First-principles data

Task: estimate the r2SCAN+rVV10 result for CuZrF6 in #12.
Answer: net magnetization 0.12 μB per atom

Task: estimate the EV93 result for an InAl5As6(100) slab in #5 (18.3 Å film).
Answer: electron affinity χ 3.76 eV

Q: What does PBEsol give for VCrMnSi in #216?
A: The minimum optical phonon frequency ω_min at the Γ point (imaginary modes negative) is 253.4 cm^-1.

Task: estimate the r2SCAN result for the point defect Te_P (site 1 of 2) in CaP in #189 (1 in 18) (remark: doubtful).
Answer: substitution energy E_sub 0.59 eV

Task: estimate the PBEsol result for the point defect V_Ca^0 in CaPtPdAl2 in #129 (40-atom cell, from the pure elements).
Answer: formation enthalpy 3.23 eV

Task: estimate the DSH result for the point defect P_Se (site 1 of 4) in ordered In0.75Ga0.25Se in #187 (1 in 24) (remark: doubtful).
Answer: net spin magnetic moment per cell 1 Bohr magnetons

Task: estimate the PBEsol result for Fr2NiCl6 in Fm-3m.
Answer: CBM effective mass 1.31 m_e

Task: estimate the PBEsol result for a ScSbTe(100) slab in #139 (4.1 Å film).
Answer: γ_surf 0.44 J m-2